Q: What does r²SCAN with HSE06 band edges give for the F_{S} defect in monoclinic Ga2S3 in Cc (4a site (0.2, 0.09, 0.63), most favorable growth conditions for the defect)?
A: The ΔEf(q = +1) with the Fermi energy at the VBM is -0.64 eV, the ΔEf(q = 0) with the Fermi energy at the VBM is 1.50 eV, the ΔEf(q = -1) with the Fermi energy at the VBM is 3.09 eV, the ΔEf(q = -2) with the Fermi energy at the VBM is 6.24 eV and the ΔEf(q = -3) with the Fermi energy at the VBM is 9.13 eV.

Task: estimate the r²SCAN with HSE06 band edges result for the Zn_{Sr} defect in SrZnAsF in P4/nmm (at the allowed chemical potentials that minimize its formation energy).
Answer: ΔEf(q = 0) with the Fermi energy at the VBM 2.37 eV, ΔEf(q = -1) with the Fermi energy at the VBM 3.27 eV and ΔEf(q = -2) with the Fermi energy at the VBM 4.39 eV